Simulation summary

compound  symmetry  method  ΔEf [eV per atom]
AgFeOBr2  P21/c  r²SCAN+U+rVV10  -0.84